First-principles data

According to B3LYP-D4/C-PCM, the intermediate in the aqueous cleavage of the Ge-Ge bond of GeH3-GeH3 (a cluster model of germanium) by water (helped by H3PO4) (3 further explicit waters, etchant at 1 mol/L, direct path with no adduct; at this point: with the bond broken and a new group on the center) has an interatomic distance r(Ge-Ge) for the bond to the departing group of 5.181 Å, a d(Ge–O) of the new bond of 1.855 Å and an angle between the newly formed bond and the leaving-group bond of 25 deg.